Simulation summary

compound & symmetry & system & method & remark & result \\
\hline
SiO2 & Cmc21 & H substituting for O (site 2 of 5), 1 in 16 & vdW-DF-C09 & doubtful: it includes the strain energy of another functional's geometry & substitution energy E$_{sub}$ 6.46 eV \\
orthorhombic GeTe$_{2}$Y$_{3}$ & Immm & (100) surface plane, 4.2 Å thick & HISS & doubtful: it includes the strain energy of another functional's geometry & surface formation energy 0.95 J/m^2 \\
monoclinic GeIn$_{2}$O$_{6}$Zn & C2/m & neutral v$_{Zn}$, 40-atom supercell & DFT-PBEsol & - & calculated maximum gap around the Fermi energy 1.050 eV; calculated electronic gap between occupied and empty levels 0.000 eV \\
tetragonal AsBaGePd$_{2}$ & I4/mmm & - & PET-OMAD-S (machine-learned potential) & - & volume 20.4 A^3/atom \\
TaWMo3 & Cm & - & EAM (force field) & - & lowest optical phonon frequency at Γ (imaginary shown as negative) 101.9 1/cm \\
hexagonal Co$_{3}$Ge$_{2}$Ru$_{3}$Si & P$\bar{6}$2m & - & PET-OMat-S (machine-learned potential) & - & elastic tensor component C$_{44}$ 75.80 GPa; maximum phonon frequency at Γ (simulation cell) 376.2 1/cm; Poisson's ratio from the Hill-averaged bulk and shear moduli 0.398; polycrystalline longitudinal sound velocity 5.215 km/s; polycrystalline transverse sound velocity 2.147 km/s; Θ$_{D}$ (elastic) 307.4 K \\
GaSe & P-6m2 & Sn substituting for Se (site 1 of 2), 1 in 16 & r²SCAN+D3(BJ) & doubtful & substitution energy E$_{sub}$ 3.20 eV \\
L10 MnPd & P4/mmm & Pb$_{Mn}$, 1 of 16 replaced & DFT (r2SCAN) & - & density of electronic states g(E) within roughly 0.4 eV on either side of the Fermi level 0.333 states/eV per atom; spin polarization near E$_{F}$ -0.67 %; net spin magnetic moment per cell 4.277 μ_B; highest spin magnetic moment among all atomic sites 4.281 μ_B \\
orthorhombic Al$_{3}$Hf$_{2}$Zr$_{2}$ & Cmmm & neutral Al$_{Hf}$, 28-atom supercell, elemental reference states & hybrid DFT (HSE06) & doubtful: it includes the strain energy of another functional's geometry & E$_{form}$ 0.64 eV \\
tetragonal Ta$_{5}$W$_{4}$Zn & P4/mmm & - & DFT-PBEsol & - & formation energy -0.07 eV atom⁻¹ \\
orthorhombic Au$_{5}$InPd$_{6}$ & Immm & (001) surface plane, 18.7 Å thick & DFT-PBEsol & - & surface formation energy 1.53 J/m^2 \\
orthorhombic Au$_{3}$Y & Pmmn & - & hybrid DFT (HSE06) & - & calculated bandgap 0.00 eV \\
tetragonal BiGaGe$_{2}$ & I$\bar{4}$2d & Sb$_{Ge}$, 1 of 16 replaced & hybrid DFT (HSE06) & - & substitution energy E$_{sub}$ 0.13 eV \\
trigonal AlC$_{3}$Mo$_{2}$Ti$_{2}$ & P3m1 & N$_{C}$ (site 6 of 6), 16.7% N substitution & DFT (r2SCAN) & - & density of electronic states g(E) within roughly 0.4 eV on either side of the Fermi level 0.445 states/eV per atom \\
monoclinic Cd$_{2}$Hg$_{2}$SSe$_{3}$ & Pm & neutral v$_{Se}$ (site 3 of 3), 32-atom supercell & OFR2 & - & calculated maximum gap around the Fermi energy 0.516 eV; calculated electronic gap between occupied and empty levels 0.516 eV \\
L21 TmPd2Sn (110) surface & - & 4.7 Å thick layer & PBEsol+SOC & - & WF 3.09 eV \\
O$_{2}$V & - & (110)-oriented film, roughly 13 angstroms thick & DFT-PBEsol & - & lattice parameter a 2.801 angstrom; b 6.416 angstrom; ⟨d$_{NN}$⟩ 1.829 angstrom; vertical distance between the top and bottom atoms 12.34 angstrom \\
rhombohedral CoIr & R$\bar{3}$m & (10$\bar{1}$1) surface plane, 9.1 Å thick & hybrid DFT (HSE06) & doubtful: the cells may be in different spin or electronic states, so their differences needn't come from the stated change & density of electronic states g(E) within roughly 0.2 eV on either side of the Fermi level 0.386 states/eV per atom; spin polarization near E$_{F}$ 6.61 %; highest spin magnetic moment among all atomic sites 2.234 μ_B \\
tetragonal TeY$_{5}$ & P4/mmm & (110) surface plane, 13.4 Å thick & N12 & - & density of electronic states g(E) within roughly 0.2 eV on either side of the Fermi level 1.544 states/eV per atom \\
cubic FeMnSnTa & F$\bar{4}$3m & - & DFT-PBEsol & - & calculated electronic gap between occupied and empty levels 0.147 eV \\
tetragonal CaLa$_{2}$Zn & P4mm & (110) surface plane, 12.9 Å thick & DFT-PBEsol & - & surface formation energy 0.77 J/m^2 \\
AlNTi$_{2}$ MAX phase & - & Ga$_{Al}$, 1 of 8 replaced & hybrid DFT (HSE06) & - & density of electronic states g(E) within roughly 0.4 eV on either side of the Fermi level 0.332 states/eV per atom \\
tetragonal Ba$_{2}$Ga$_{3}$InMg$_{4}$ & P$\bar{4}$m2 & Li$_{Mg}$ (site 2 of 3), 1 of 16 replaced & DFT (r2SCAN) & - & density of electronic states g(E) within roughly 0.4 eV on either side of the Fermi level 0.604 states/eV per atom \\
trigonal Ga$_{5}$In$_{3}$S$_{3}$Se$_{5}$ & P3m1 & neutral v$_{Se}$ (site 1 of 5), 64-atom supercell & r²SCAN+D3(BJ) & - & mean outward NN displacement Δr around the defect -0.146 angstrom; largest host-atom relaxation distance 0.148 angstrom \\